Q: What does r²SCAN give for the (0001) surface of MnPt2Ni9 (space group P-3m1) (12.4 Å film)?
A: The electronic DOS in a window of about ±0.2 eV centered on the Fermi energy is 0.694 states/eV per atom, the electron spin polarization in an energy window around EF is -67.31 % and the largest single-site spin moment (m_max) is 3.736 Bohr magnetons.

Task: estimate the r2SCAN-L result for orthorhombic In3Se2 (space group #43).
Answer: electronic DOS in a window of about ±0.2 eV centered on the Fermi energy 0.185 states/eV per atom

Task: estimate the LDA result for cubic LuB12 (0 0 1) (space group #225) (11.1 Å thick film).
Answer: electronic DOS in a window of about ±0.2 eV centered on the Fermi energy 0.174 states/eV per atom

Task: estimate the GGA-PBEsol result for the (11-20) surface of Cr2MoVN4 (space group P-6m2) (5.5 Å film).
Answer: electronic DOS in a window of about ±0.2 eV centered on the Fermi energy 0.729 states/eV per atom

Q: What does TM give for monoclinic SnSeTe (1 1 0) (space group #12) (7.6 Å thick film)?
A: The electronic DOS in a window of about ±0.2 eV centered on the Fermi energy is 0.418 states/eV per atom.

Task: estimate the GGA-PBEsol result for orthorhombic Sc3RhCo2Ge3 (0 1 0) (space group #38) (5.5 Å thick film).
Answer: electronic DOS in a window of about ±0.2 eV centered on the Fermi energy 0.928 states/eV per atom, electron spin polarization in an energy window around EF -1.78 % and largest single-site spin moment (m_max) 0.672 Bohr magnetons

Q: What does r²SCAN give for tetragonal CaRhBi2 (1 0 0) (space group #129) (9.0 Å thick film)?
A: The electronic DOS in a window of about ±0.2 eV centered on the Fermi energy is 0.309 states/eV per atom.

Q: What does GGA-PBEsol give for trigonal Cu2SnBi (space group #164)?
A: The electronic DOS in a window of about ±0.2 eV centered on the Fermi energy is 0.396 states/eV per atom.

Q: What does HSE12s give for the (110) surface of Sc5Co4Cu (space group P4/mmm) (8.7 Å film)?
A: The electronic DOS in a window of about ±0.2 eV centered on the Fermi energy is 0.570 states/eV per atom.

Task: estimate the r²SCAN result for hexagonal Ti2SnN (space group #194).
Answer: electronic DOS in a window of about ±0.2 eV centered on the Fermi energy 0.718 states/eV per atom

Q: What does GGA-PBEsol give for the (110) surface of InSb-IV (space group Cmcm) (13.0 Å film) (remark: doubtful)?
A: The electronic DOS in a window of about ±0.2 eV centered on the Fermi energy is 0.500 states/eV per atom.

Task: estimate the GGA-PBEsol result for TiCu4 (space group I4/m).
Answer: electronic DOS in a window of about ±0.2 eV centered on the Fermi energy 0.511 states/eV per atom, Hill-averaged shear modulus GH 57.48 GPa, aggregate Young's modulus Y (VRH) 154.4 GPa, elastic stiffness constant C11 215.5 GPa, elastic stiffness constant C12 120.4 GPa and elastic stiffness constant C13 151.6 GPa

Q: What does r²SCAN give for hexagonal Nb6FeAs2 (10-10) (space group #189) (18.3 Å thick film)?
A: The electronic DOS in a window of about ±0.2 eV centered on the Fermi energy is 0.705 states/eV per atom.

Task: estimate the r²SCAN result for the (11-20) surface of Ta2VC2 (space group R-3m) (7.7 Å film).
Answer: electronic DOS in a window of about ±0.2 eV centered on the Fermi energy 0.649 states/eV per atom

Q: What does PBEsol+SOC give for the (0001) surface of UPt3 (space group P63/mmc) (7.4 Å film)?
A: The electronic DOS in a window of about ±0.2 eV centered on the Fermi energy is 1.709 states/eV per atom, the largest single-site spin moment (m_max) is 1.235 Bohr magnetons and the maximum on-site orbital magnetic moment (absolute value) is 1.664 Bohr magnetons.

Task: estimate the HSEsol result for monoclinic TiV5 (1 1 0) (space group #12) (10.9 Å thick film).
Answer: electronic DOS in a window of about ±0.2 eV centered on the Fermi energy 0.896 states/eV per atom

Task: estimate the r²SCAN result for trigonal Hf2S (11-20) (space group #164) (6.8 Å thick film).
Answer: electronic DOS in a window of about ±0.2 eV centered on the Fermi energy 0.596 states/eV per atom

Q: What does HSE06+D3(BJ) give for a 2D form of monoclinic ZrVSe4 (space group #10) (1-layer)?
A: The electronic DOS in a window of about ±0.2 eV centered on the Fermi energy is 0.228 states/eV per atom, the electron spin polarization in an energy window around EF is 54.57 % and the largest single-site spin moment (m_max) is 1.707 Bohr magnetons.

Q: What does r2SCAN+rVV10 give for rhombohedral Ni6ZnGa8 (10-11) (space group #148) (11.1 Å thick film)?
A: The electronic DOS in a window of about ±0.2 eV centered on the Fermi energy is 0.411 states/eV per atom.

Q: What does OFR2 give for rhombohedral Co3Ni (space group #166)?
A: The electronic DOS in a window of about ±0.2 eV centered on the Fermi energy is 1.039 states/eV per atom, the ⟨vF⟩ is 3.138 10⁵ m/s, the electron spin polarization in an energy window around EF is -71.68 % and the largest single-site spin moment (m_max) is 1.720 Bohr magnetons.

Q: What does HSE give for the (11-20) surface of Ti2Ni3Cu (space group P-3m1) (8.3 Å film)?
A: The electronic DOS in a window of about ±0.2 eV centered on the Fermi energy is 0.565 states/eV per atom.

Task: estimate the r²SCAN result for rhombohedral Cu6Al (11-20) (space group #166) (6.5 Å thick film) (remark: doubtful).
Answer: electronic DOS in a window of about ±0.2 eV centered on the Fermi energy 0.191 states/eV per atom

Q: What does GGA-PBEsol give for tetragonal Cs2IrFCl5 (1 0 0) (space group #107) (10.7 Å thick film)?
A: The electronic DOS in a window of about ±0.2 eV centered on the Fermi energy is 0.786 states/eV per atom, the electron spin polarization in an energy window around EF is -88.09 % and the largest single-site spin moment (m_max) is 0.527 Bohr magnetons.

Task: estimate the r²SCAN result for a (001)-oriented slab of Fe2Pt (~11 Å thick, outermost Fe replaced by Ni).
Answer: electronic DOS in a window of about ±0.2 eV centered on the Fermi energy 0.708 states/eV per atom, electron spin polarization in an energy window around EF -58.04 % and largest single-site spin moment (m_max) 3.147 Bohr magnetons

Q: What does r²SCAN give for the (111) surface of Co3Pd (space group Pm-3m) (8.3 Å film)?
A: The electronic DOS in a window of about ±0.2 eV centered on the Fermi energy is 0.762 states/eV per atom, the electron spin polarization in an energy window around EF is -72.27 % and the largest single-site spin moment (m_max) is 2.028 Bohr magnetons.

Task: estimate the HSEsol result for the (110) surface of Pt2Pd3Cu (space group P4/mmm) (7.8 Å film).
Answer: electronic DOS in a window of about ±0.2 eV centered on the Fermi energy 0.664 states/eV per atom

Q: What does r2SCAN-L give for tetragonal Mg4NbPd5 (space group #123)?
A: The electronic DOS in a window of about ±0.2 eV centered on the Fermi energy is 0.411 states/eV per atom.

Q: What does LDA give for the (110) surface of ScAuAgGa (space group F-43m) (6.9 Å film) (remark: doubtful: the cells may differ in a second way, such as a distortion that only some of them made, so their differences needn't come from the stated change)?
A: The electronic DOS in a window of about ±0.2 eV centered on the Fermi energy is 0.656 states/eV per atom.

Task: estimate the r2SCAN+SOC result for the (100) surface of PtAu (space group Cmmm) (6.9 Å film).
Answer: electronic DOS in a window of about ±0.2 eV centered on the Fermi energy 0.703 states/eV per atom

Task: estimate the HISS result for tetragonal Nb2MoGa2 (1 0 1) (space group #127) (6.2 Å thick film).
Answer: electronic DOS in a window of about ±0.2 eV centered on the Fermi energy 0.390 states/eV per atom

Q: What does GGA-PBEsol give for orthorhombic Ca2Pd2Cu (1 0 0) (space group #43) (9.6 Å thick film)?
A: The electronic DOS in a window of about ±0.2 eV centered on the Fermi energy is 0.371 states/eV per atom.

Q: What does optB86b-vdW give for orthorhombic CaLaSi2 (0 0 1) (space group #63) (16.4 Å thick film)?
A: The electronic DOS in a window of about ±0.2 eV centered on the Fermi energy is 0.546 states/eV per atom.